First-principles data

Crystal & Symmetry & Theory & k²_max (thickness-shear mode) [%] & Largest thin-film piezoelectric coefficient e31,f [C/m2] & Maximum energy harvesting figure of merit [GPa] \\
\hline
MgCdSeS & P3m1 & r²SCAN+rVV10 and r²SCAN & 6.3 & 0.44 & 2.7 \\
NdKGeS4 & No. 4 & r²SCAN+rVV10 and r²SCAN & 2.1 & 0.22 & 0.64 \\
ZnAlON & Pca21 & r2SCAN & 8.6 & 0.99 & 12.2 \\
RhAsSe & No. 198 & r2SCAN & 0.2 & 0.20 & 0.2 \\
Ca4As2S & No. 122 & r2SCAN & 3.6 & 0.68 & 2.4 \\
Cu2BiYO2S2 & No. 99 & r2SCAN & 5.3 & 0.82 & 2.2 \\
defect chalcopyrite CdIn2Te4 & I-4 & r²SCAN+rVV10 and r²SCAN & 1.3 & 0.18 & 0.31 \\
Ba2LaInO5 & Cmc21 & r2SCAN & 0.4 & 0.23 & 0.3 \\